Experimentally, unstrained K2MnF4 (K2NiF4 type, I4/mmm) has an ordered moment of 4.54 μB (single crystal, for Mn, 4.2 K, neutron scattering). Within PBEsol, layered perovskite K$_2$MnF$_4$ (+0.5% equibiaxial strain in (001)) is found to have a maximum local spin moment of 4.068 μ_B, a strain energy E$_s$ of 0.200 meV per atom and an average in-plane normal stress (+ tensile, − compressive) of 0.387 GPa.